{"compound": "HfPd3In2", "space_group": "Cmmm", "method": "r²SCAN", "mean Bader atomic volume of hafnium [Å3]": 13.0, "mean Bader atomic volume of palladium [Å3]": 19.5, "mean Bader atomic volume of indium [Å3]": 17.6}